Simulation summary

rhombohedral CdO6Si2Zn (R3), +3% axial strain in the [1-100] direction; DFT (PBEsol) (remark: doubtful); hole mass (harmonic mean over directions) 2.098 m_e
monoclinic ordered GeS0.5Se0.5 (P2_1/m); rev-vdW-DF2; hole mass (harmonic mean over directions) 0.480 m_e
Ag3VO4 (C2/c); r²SCAN+rVV10; hole mass (harmonic mean over directions) 1.254 m_e
cubic MgO6Pb2Te (Fm-3m), (001) plane strained biaxially by -0.75%; AM05 (remark: doubtful); hole mass (harmonic mean over directions) 1.480 m_e
orthorhombic CdClHgP (Pmm2); DFT (PBE) (remark: doubtful); hole mass (harmonic mean over directions) 0.490 m_e
monoclinic ordered GeS0.25Se0.75 (Pm); rev-vdW-DF2; hole mass (harmonic mean over directions) 0.480 m_e
otavite (cadmium carbonate) (R-3c); DFT (PBE); hole mass (harmonic mean over directions) 1.805 m_e
cubic CeOS (F-43m); DFT (PBE); hole mass (harmonic mean over directions) 1.195 m_e
TaNO (C2/m); DFT (PBE) (remark: doubtful); hole mass (harmonic mean over directions) 1.146 m_e
tetragonal F4KMgNa (I4mm); mBJ (remark: doubtful); hole mass (harmonic mean over directions) 7.180 m_e
orthorhombic MgPbSSe (Pmm2); DFT (PBEsol) (remark: doubtful); hole mass (harmonic mean over directions) 0.501 m_e
In5Ga3Se5S3 (Pm), +2% biaxial strain in the (001) plane; r²SCAN+D3(BJ); hole mass (harmonic mean over directions) 0.250 m_e; energy relative to the unstrained cell 6.289 meV/atom; mean in-plane stress, positive in tension 1.904 GPa
trigonal AuCu5I6 (P3m1); DFT (PBEsol); hole mass (harmonic mean over directions) 0.420 m_e
rhombohedral Li2O6SbTa (R3); revPBE; hole mass (harmonic mean over directions) 2.346 m_e
Pb4SSeTe2 (C2/m), -0.75% uniaxial strain along [100]; rev-vdW-DF2 (remark: doubtful); hole mass (harmonic mean over directions) 0.132 m_e
defect chalcopyrite mercury gallium selenide, -1.5% axial strain in the [001] direction; DFT-LDA; hole mass (harmonic mean over directions) 0.200 m_e
trigonal Ga3InSSe3 (P3m1), (0001) plane strained biaxially by -1%; PBE+D3(BJ); hole mass (harmonic mean over directions) 0.272 m_e; energy relative to the unstrained cell 1.638 meV/atom; mean in-plane stress, positive in tension -1.075 GPa
monoclinic tantalum pentoxide (Cm), sheared by +1.5% between the [100] and [010] axes; DFT-LDA (remark: doubtful: the differences between the cells may be largely numerical noise or rounding); hole mass (harmonic mean over directions) 2.140 m_e
trigonal Ge2SbScTe5 (P3m1), (0001) plane strained biaxially by +0.75%; DFT-LDA; hole mass (harmonic mean over directions) 0.123 m_e
trigonal MoS2Se2W (P-3m1), -1% axial strain in the [1-100] direction; PBE+D3(BJ); hole mass (harmonic mean over directions) 1.085 m_e; energy relative to the unstrained cell 1.277 meV/atom; uniaxial stress, positive in tension -2.119 GPa
orthorhombic BaO6SrZr2 (Amm2); revPBE (remark: doubtful); hole mass (harmonic mean over directions) 1.336 m_e
orthorhombic S3SeTeZn5 (Imm2); rSCAN (remark: doubtful); hole mass (harmonic mean over directions) 0.490 m_e
In3Al3PAs5 (Cm); DFT-LDA; hole mass (harmonic mean over directions) 0.116 m_e
ZnSnP2 (I-42d), on the lattice of ZnGeP2; DFT (PBE); hole mass (harmonic mean over directions) 0.185 m_e